Simulation summary

| Compound | Space group | experimental value | Theory | Result |
|---|---|---|---|---|
| ZrGeTe | P4/nmm | density 7.66 g/cm³ (tetragonal, X-ray density) | DFT (r2SCAN) | modulus of rigidity 34.0 GPa; Young's modulus (Y) 79.0 GPa; Poisson's ratio (μ) 0.16; volumetric mass density 6.76 g/cm3; modulus of hydrostatic compression 21.4 GPa; universal elastic anisotropy index 5.5 |
| Sr$_{2}$Mo$_{3}$As$_{3}$ | No. 187 | - | DFT (r2SCAN) | color coordinate L* 72; a* coordinate in CIELAB color space 0.00; CIELAB yellow-blue coordinate b* 1; CIELAB chroma 1 |
| RbPdF4 | C2/c | - | DFT (r2SCAN) | m*$_{DOS}$ (electrons) 2.3 m0; electron effective density of states (Nc) at room temperature 8.9e+19 per cm³; splitting between the lowest CB and the next like-spin CB 0.00 eV; hole effective mass 2.5 m0; density-of-states mass m$_{d}$* for holes 3.4 m0; 300 K effective density of valence-band states N$_{V}$ 1.6e+20 per cm³ |
| Na$_{3}$Li$_{2}$AlSi$_{2}$O$_{8}$ | No. 64 | - | DFT (r2SCAN) | ΔE(VB1–VB2) 0.00 eV |